When near-interface V_O, SiO2 on Si-strained Si0.75Ge0.25(110) (a-SiO2 side, 4.3 Å from interface 1, site with 2 Si nearest neighbors) is calculated with HISS (remark: one site in one model; the same calculation in HSE06 missed its lab check), the U_eff (q = +1) is -2.11 eV.

When gaseous AlBr3(OMe2) (name: tribromo(dimethyl ether)aluminium) is calculated with binary-encounter-Bethe (BEB) theory on Hartree-Fock orbitals with an ωB97M-V threshold (remark: this method missed its lab check), the peak total electron-impact ionisation cross-section is 20.9 Å².

We ran RPBE on a Cl_Cu substitutional defect at the Σ5 (310)[001] symmetric tilt GB in CuAl2 (θ) (Γ = 1/0.91 atoms/nm²) (remark: not checked against measurements; the solute relaxes over 1 Å off that site) and found that its segregation energy from its most stable form, off the lattice sites beside an empty Cu site, in bulk CuAl2 (negative if bound) (most stable site) is -0.65 eV.

When the wet-etch step in which HF in water breaks the Si-O bond of the SiO2 cluster model Si(OH)2F-OSi(OH)3 (1 extra explicit water, etchant concentration 1 mol dm⁻³, secondary associative pathway (the lowest path found is another)) is calculated with ωB97M-V/C-PCM//B3LYP-D4 (remark: this method missed its lab check), the Gibbs free energy barrier at 25 °C (largest rise from the reactants or any preceding minimum) is 65.1 kJ mol⁻¹.

We ran r²SCAN+rVV10 on In_6 on clean β-Si3N4(0001) (most stable configuration found, no reaction with the surface) (remark: this method missed its lab check; the surface is metastable, as it has a lower form) and found that its cluster binding energy per atom vs. separated adatoms on the surface (positive = bound) is 0.39 eV, its energy cost of splitting off one atom as an isolated adatom is 0.93 eV, its mean adsorption energy per atom relative to free atoms (positive = exothermic) is 3.49 eV, its E_4 + E_2 − E_N (adsorbed clusters, N the total number of atoms) is 0.89 eV and its E_3 + E_3 − E_N (adsorbed clusters, N the total number of atoms) is 1.91 eV.

We ran DFT-PBEsol on Ni (Fm-3m) (in shear on (110) along [001], other stresses relaxed) and found that its true (Cauchy) shear stress when sheared by 1.4% is 2.11 GPa, its true (Cauchy) shear stress when sheared by 3.5% is 5.23 GPa, its true (Cauchy) shear stress when sheared by 7% is 10.3 GPa, its true (Cauchy) shear stress when sheared by 10.5% is 15.0 GPa and its true (Cauchy) shear stress when sheared by 14% is 19.4 GPa.

We ran r²SCAN ΔSCF on r²SCAN+rVV10 geometries on a surface O atom (bonded to Si, and to Sn of the adsorbate; 0.3 Å below the adsorbate-free surface's top heavy atom) beside the adsorbed product of the step O-SnMe(NMe2)2* + O3 → O-Sn(NMe2)2(OOOMe)* (earlier: SnMe(NMe2)3 binds at O-H and loses NMe2 as HNMe2) on α-cristobalite SiO2(101) with 4.9 single silanols per nm² (coverage 0.61 per nm²) (remark: its lab check passed, but had no case like this; the product may have lower forms) and found that its binding energy E_b of the oxygen 1s level with respect to the vacuum level of the surface without adsorbates (calibrated to one measured line) is 537.12 eV, its ΔBE(O 1s) vs. the substrate peak is -0.85 eV, its initial-state contribution to the O 1s core-level shift relative to the substrate peak is -0.21 eV and its relaxation contribution to the O 1s chemical shift with respect to the substrate peak is -0.64 eV.

When an O atom (bonded to 4 In; 3.55 Å from the defect) at an O vacancy holding two H (charge +2; as one H on metal and a hydroxyl; the missing O was bonded to 4 In; nearest metals In at 2.0 Å, In at 2.3 Å, In at 2.4 Å, In at 2.9 Å and In at 4.0 Å) in non-crystalline In2O3 is calculated with HSE06 on r²SCAN geometries (remark: such values missed their lab check; a learned potential made the glass), the nuclear quadrupole coupling constant C_Q of ¹⁷O is -2.81 MHz.

We ran ωB97M-V/SMD//B3LYP-D4 on the aqueous cleavage of the In-O bond of In(OH)2(H2O)-OZn(OH)(H2O)2 (a cluster model of an oxide of In, Ga, Zn or Sn, such as IGZO or ITO) by H2O2 (keeping its O-O bond) (3 further explicit waters, etchant at 1 mol/L, a path on which the metal first binds the new group) (remark: this method missed its lab check; the metal has fewer neighbors than in many solids, so may react far more easily than its film; the metal may hold too few waters; ωB97M-V's barriers on metals are below measured ones; forms with a further bridge, which can be much lower, were left out) and found that its Gibbs free energy barrier at 25 °C (largest rise from the reactants or any preceding minimum) is 30.9 kJ mol⁻¹ and its log10(k_Eyring/s⁻¹) per bond at 25 °C with 1 mol/L etchant is 7.4.

We ran TASK on an In vacancy near the interface of Al2O3 on cation-terminated In0.5Ga0.5As(001) (within the In0.5Ga0.5As layer, 0.3 Å from its lower (001) face (cation-terminated) adjoining Al2O3 at interface 2, first shell 2 As + 3 O) (remark: one site in one model; one charge is only metastable; includes a wider rearrangement of the stack; not converged with the cell's size; the same calculation in HSE06 missed its lab check) and found that its (0/-1) charge transition level above the VBM of In0.5Ga0.5As is -0.38 eV, its (-1/-2) charge transition level above the VBM of In0.5Ga0.5As is 1.22 eV and its (-1/-3) charge transition level above the VBM of In0.5Ga0.5As is 0.97 eV.

When CaAg2 (Imma) (grain-boundary-free, perfectly rough surfaces (p = 0), orientationally averaged) is calculated with r²SCAN + a Boltzmann size-effect model (remark: not checked against measurements; its bulk resistivity comes from a calculation that missed its lab check), the resistivity at 295 K for a film thickness of 5 nm is 22.5 μΩ·cm, the resistivity at 295 K for a film thickness of 10 nm is 15.6 μΩ·cm, the resistivity at 295 K for a film thickness of 20 nm is 11.8 μΩ·cm and the resistivity at 295 K for a film thickness of 50 nm is 9.37 μΩ·cm.

When an O atom (bonded to 4 In; 3.49 Å from the defect) at an O vacancy with one H 2.1 Å away (charge -1; as H on metal; the missing O was bonded to 3 In; the metals nearest to the vacant site are In at 1.7 Å, In at 1.8 Å, In at 2.2 Å, In at 3.6 Å and In at 3.9 Å) in amorphous indium zinc oxide with an atomic In:Zn ratio of 5:1 is calculated with DFT-r2SCAN (remark: such values missed their lab check; a learned potential made the glass; the structure isn't a minimum in HSE06; metals trap two of the electrons, and in HSE06 such forms are almost never as stable as charge +1), the nuclear quadrupole coupling constant C_Q of ¹⁷O is 3.03 MHz and the η_Q is 0.56.

When a short-circuited capacitor of tetragonal P4mm PbZr0.5Ti0.5O3(001) with Ni-terminated NiAl(001) electrodes (17 cation planes thick, ending in (Zr,Ti)O2, ordered alloy, CsCl-type NiAl strained to fit the film, abrupt single-domain model, planes counted from the interface that the polarization points away from) is calculated with r²SCAN+rVV10 (remark: not checked against measurements), the Bader charge averaged over the cations in cation plane 13 is 2.46 e, the Bader charge averaged over the cations in cation plane 14 is 1.40 e, the Bader charge averaged over the cations in cation plane 15 is 2.46 e, the Bader charge averaged over the cations in cation plane 16 is 1.39 e and the Bader charge averaged over the cations in cation plane 17 is 2.15 e.

We ran PW6B95-D3(BJ)//ωB97X-D3(BJ) on gas-phase abstraction from AlH(CH3)2 by atomic bromine to form Al(CH3)2 and HBr and found that its enthalpy change of the reaction at 298 K is -11.5 kJ mol⁻¹.

We ran G0W0@ωB97X-D3(BJ)//ωB97X-D3(BJ) on gaseous B(vinyl)Cl2 (name: dichloro(vinyl)borane) (remark: not checked against measurements) and found that its E_B of occupied level 12 (numbered from the HOMO, degenerate levels grouped) is 24.8 eV, its E_B of occupied level 13 (numbered from the HOMO, degenerate levels grouped) is 25.4 eV and its E_B of occupied level 14 (numbered from the HOMO, degenerate levels grouped) is 26.4 eV.

When a near-interface oxygen interstitial in a-Al2O3/bixbyite-In2O3(001) (0.0 Å into the amorphous Al2O3 from interface 2, bonded to 2 Al + 1 O at charge +2, bonded to 4 In at charge -2) is calculated with DFT-HSE06 (remark: one site in one model; a metastable level; not converged with the cell's size; this method missed its lab check; includes rebonding), the offset ΔQ of the potential energy minima in the configuration coordinate diagram, +2/+1 is 5.0 amu^½ Å.